Calculated properties

| formula | space group | method | result |
|---|---|---|---|
| Mo₂BC | Cmcm | r2SCAN meta-GGA | γ (most stable face and termination) 2.01 J/m²; work function Φ for the most stable facet and termination 4.12 eV |
| La₅Pd₅Cu₂ | C2/m | r2SCAN meta-GGA | γ (most stable face and termination) 0.79 J/m²; work function Φ for the most stable facet and termination 2.55 eV |
| UIrAl | P6̄2m | r2SCAN meta-GGA | γ (most stable face and termination) 1.58 J/m² |
| Hf5C4N | Immm | r2SCAN meta-GGA | γ (most stable face and termination) 1.80 J/m²; work function Φ for the most stable facet and termination 3.41 eV |
| MoCrB₂ | Amm2 | r2SCAN meta-GGA | γ (most stable face and termination) 3.30 J/m² |
| Hf₅ZrN₅ | C2/m | r2SCAN meta-GGA | γ (most stable face and termination) 1.68 J/m²; work function Φ for the most stable facet and termination 2.73 eV |
| Y₂RuIn | P4/mmm | r2SCAN meta-GGA | γ (most stable face and termination) 0.72 J/m²; work function Φ for the most stable facet and termination 2.94 eV |
| Zr₁₅N₁₆ | P1̄ | r2SCAN meta-GGA | γ (most stable face and termination) 1.47 J/m² |
| Ba₂PdO₃ | Immm | r2SCAN+rVV10 | γ (most stable face and termination) 0.65 J/m² |
| B20 PtAl | - | r2SCAN meta-GGA | γ (most stable face and termination) 1.55 J/m²; work function Φ for the most stable facet and termination 4.48 eV |
| PtSbS | P2₁3 | r2SCAN+rVV10 | γ (most stable face and termination) 0.55 J/m² |
| Sc6Sn2O | P-3m1 | r2SCAN meta-GGA | γ (most stable face and termination) 1.01 J/m²; work function Φ for the most stable facet and termination 3.66 eV |
| HgIn₄Te₂Se | P2/m | r2SCAN+rVV10 | γ (most stable face and termination) 0.35 J/m²; work function Φ for the most stable facet and termination 4.10 eV |
| CaLaSn₂ | Pmmn | r2SCAN meta-GGA | γ (most stable face and termination) 0.45 J/m² |
| SrIrIn₂ | Cmcm | r2SCAN meta-GGA | γ (most stable face and termination) 0.71 J/m² |
| Sr3Cu2In3 | Cmcm | r2SCAN meta-GGA | γ (most stable face and termination) 0.44 J/m²; work function Φ for the most stable facet and termination 2.30 eV |
| TaCr2 | P63/mmc | DFT-LDA | γ (most stable face and termination) 3.32 J/m² |
| L21 Co₂NbAl | - | r2SCAN meta-GGA | γ (most stable face and termination) 2.58 J/m² |
| BaRhIn2 | Cmcm | r2SCAN meta-GGA | γ (most stable face and termination) 0.29 J/m²; work function Φ for the most stable facet and termination 2.08 eV |
| ScReAl | Imma | r2SCAN meta-GGA | γ (most stable face and termination) 1.25 J/m²; work function Φ for the most stable facet and termination 3.78 eV |
| Y₃As₂S | Immm | r2SCAN meta-GGA | γ (most stable face and termination) 0.72 J/m²; work function Φ for the most stable facet and termination 2.94 eV |
| Pd6ZnBi | P4/mmm | r2SCAN meta-GGA | γ (most stable face and termination) 0.89 J/m²; work function Φ for the most stable facet and termination 4.52 eV |
| La₃Sb₂Te | Immm | DFT (PBEsol) | γ (most stable face and termination) 0.55 J/m²; work function Φ for the most stable facet and termination 3.33 eV |
| full-Heusler Co₂TiSi | - | r2SCAN meta-GGA | γ (most stable face and termination) 2.42 J/m²; work function Φ for the most stable facet and termination 4.37 eV |
| HfCuSi₂ | P4/nmm | r2SCAN meta-GGA | γ (most stable face and termination) 1.65 J/m² |
| ScHfSn | P4/nmm | r2SCAN meta-GGA | γ (most stable face and termination) 0.79 J/m²; work function Φ for the most stable facet and termination 3.55 eV |
| Hf₅Ir₃ | P6₃/mcm | r2SCAN meta-GGA | γ (most stable face and termination) 1.79 J/m² |
| Ta₃GaSi | Cmmm | r2SCAN meta-GGA | γ (most stable face and termination) 1.62 J/m²; work function Φ for the most stable facet and termination 4.48 eV |
| ScPdSn | P6̄2c | r2SCAN meta-GGA | γ (most stable face and termination) 1.06 J/m² |
| HfCoPt₂ | P4/mmm | r2SCAN meta-GGA | γ (most stable face and termination) 1.87 J/m²; work function Φ for the most stable facet and termination 4.91 eV |
| Ce₂NBr | P6₃/mmc | r2SCAN meta-GGA | γ (most stable face and termination) 0.37 J/m²; work function Φ for the most stable facet and termination 4.68 eV |
| BiNb₃Te₃ | P6₃/m | r2SCAN+rVV10 | γ (most stable face and termination) 0.46 J/m²; work function Φ for the most stable facet and termination 4.79 eV |